With PBEsol, we obtain for the band of the rock of CH3 bonded to Si (mixed with the motion of the slab's own bonds; the 3rd highest in wavenumber of 3 such; one mode per cell) at the reacting site before the step O-SiMe3* + AlCl3 → O-AlCl2* + SiMe3Cl (earlier: SiMe3(NMe2) binds at O-H and loses NMe2 as HNMe2) on α-cristobalite SiO$_{2}$(101) surface with 4.9 single silanol groups per nm² (1.6 nm² cell) (remark: such values missed their lab check in r2SCAN+rVV10; less sure, as it couples to atoms that were held) a harmonic normal-mode frequency of 640 cm⁻¹.